First-principles data

Crystal & Space group & System & Functional & Remark & Result \\
\hline
amorphous Ga-Zn oxide (Ga:Zn = 5:1) & - & Ga atom (neighbours O at 1.81, 1.84, 1.86 and 1.87 Å; nearest metal Ga at 3.05 Å; 2.39 Å from the defect) at interstitial H (charge 0; as H on metal; nearest metals Ga at 2.0 Å, Ga at 2.4 Å, Ga at 2.9 Å, Ga at 3.0 Å and Ga at 3.0 Å) & r2SCAN & a learned potential made the glass; this form is never the stable one in HSE06 & spin-up minus spin-down s-electron count in the atomic PAW sphere -0.002 electrons; l = 1 projected spin population in the atom's PAW augmentation sphere -0.004 electrons; nd↑ − nd↓ in the atom's PAW sphere -0.001 electrons \\
Lu+Ta co-substituted HfO2 with the tetragonal P42/nmc structure (cation-site fractions: 3.12% Lu, 3.12% Ta) & - & zero external stress, random alloy modelled by one Hf30LuTaO64 SQS & r2SCAN & not checked against measurements; the tetragonal cell has distorted in this method & smallest pseudocubic lattice constant 5.069 Å; middle pseudocubic lattice parameter 5.088 Å; longest pseudocubic lattice parameter 5.202 Å \\
Co substituting for one Ir atom in the outermost plane of stepped Ir(211) & - & - & BEEF-vdW on rescaled rev-vdW-DF2 geometries & the same calculation in rev-vdW-DF2 missed its lab check on pure metals & substitution energy relative to bulk Ir and ferromagnetic bulk Co -0.11 eV; energy change on moving the impurity to this site from an equivalent site 4.6 Å below the surface -0.27 eV \\
first transition state in the aqueous cleavage of the Si-Si bond of Si(SiH3)(OH)2-SiH3 (a cluster model of silicon) by NH3 & - & 3 further explicit waters, etchant at 1 mol/L, associative path; at this point: Si-N forms & B3LYP-D4/C-PCM & - & d(Si–Si) for the bond to the leaving group 2.348 Å; modulus of the imaginary frequency ωi 56 cm-1; silicon–nitrogen separation along the forming bond 2.544 Å; ∠(forming bond, bond to LG) 79 deg \\
iridium film strained to the in-plane lattice constant of bare, titanium-terminated TiN(111) & - & film thickness 1 ML & r²SCAN+rVV10 & the slab's magnetism may be an artefact & work function Φ 4.47 eV; shortest distance between the first layer and substrate Ti atoms 2.56 Å; net Bader charge per atom of the first layer -0.78 e; layer-resolved Hirshfeld spin moment per atom of the top layer, absolute value 0.00 Bohr magnetons; Ed − EF of the surface layer -1.89 eV \\
Mo(110) (clean surface) & - & C atom (in C8H24N4Ta; bonded to 3 H and N; one of 8 alike) of the adsorbed product of the step Ta(NMe2)5 → Ta(NMe2)4* + NMe2*, coverage = 0.89/nm2 & PBEsol ΔSCF on r²SCAN+rVV10 geometries & not checked against measurements; the product may have lower forms; the hole is probably overscreened in this small cell; a charge-transfer final state, so the main line may lie higher & C 1s core-electron binding energy shift ΔCEBE relative to C with 3 H and N as bonded neighbours in Ta(NMe2)5 vapour, after adding the work function of the surface without the adsorbate 0.58 eV \\
bare W(110) slab & - & reaction [C2H3O2]* + Mo(PhEt)2 → [C2H3O2]Mo(PhEt)* + PhEt (Mo(PhEt)2 = bis(ethylbenzene)molybdenum) at a full inhibitor layer of acetic acid (bound by AcOH → C2H3O2* + ½ H2; 7.4 per nm²), 1.48 nm² surface unit cell & r²SCAN+rVV10 & not checked against measurements; from a constrained structure, not a true saddle & ΔETS (vs. separated reactants) 1.33 eV; activation barrier relative to the adsorbed state 2.09 eV \\
TaSi2 & P6222, No. 180 & substitutional Sc on the Ta site at a stacking fault on the (0001) plane, one half-crystal displaced by 1/6[2-1-10] relative to the other & r2SCAN & - & Q_Bader(Sc), site nearest the fault plane 1.39 e; d_min(Sc–X) at the site nearest the fault plane, X = any neighboring atom 2.653 Å; net atomic charge of Sc from Bader analysis, far from the fault 1.37 e; distance between Sc and its closest neighboring atom, far from the fault 2.619 Å; ΔV_rel at a site remote from the fault plane 4.0 Å^3 \\
Rh adatom on Rh(111), 3% biaxial tension & - & - & transition-state theory on r²SCAN+rVV10 with PBEsol's prefactor & not checked against measurements; functionals disagree on its spin; the slab's magnetism may be an artefact & k_hop per path along the easiest direction (T = 25 °C) 5e+08 s⁻¹; k_hop per path along the easiest direction (T = 100 °C) 3e+09 s⁻¹; k_hop per path along the easiest direction (T = 250 °C) 2.3e+10 s⁻¹; k_hop per path along the easiest direction (T = 400 °C) 6.9e+10 s⁻¹ \\
cyclo[C(CH2CH3)(O)CHCCHCHCH]* → CH3CH2C(O)CHCCHCHCH* on Ru(0001) & - & - & harmonic transition-state theory on optB88-vdW//rev-vdW-DF2 & the same calculation in rev-vdW-DF2 missed its lab check on barriers & lg(k_fwd/s⁻¹) at 200 °C 4.0; lg(k_fwd/s⁻¹) at 300 °C 5.6; lg(k_fwd/s⁻¹) at 400 °C 6.7; log10(k_rev/s⁻¹) at 300 °C -0.8 \\
Si32P4O74 model of phosphosilicate glass with one phosphorus atom per eight silicon atoms & - & reaction P-O + NH3 → P-NH2 + H-O of one molecule with one P-O bond, averaged over 3 representative bonds & PBE0-D3(BJ) on r²SCAN+rVV10 geometries & the same calculation in r2SCAN+rVV10 missed its lab check on reaction energies; the glass is a bond-switching model & product-state energy with the free molecule plus empty glass as the zero of energy (negative = more stable) 0.27 eV \\
unmodified tantalum (110) & - & ordered monolayer of the phosphonic acid C18H39O3P (R-PO(OH)2 → RPO3H* + ½ H2, R = octadecyl), coverage 4.35 molecules nm⁻², 1 per surface cell & rev-vdW-DF2 & not checked against measurements & grafting energy per molecule from the vapour onto the ungrafted surface (favourable when negative) -4.47 eV; grafting energy per unit area from the vapour onto the ungrafted surface (negative = favourable) -19.4 eV/nm²; bare-substrate work function 5.04 eV \\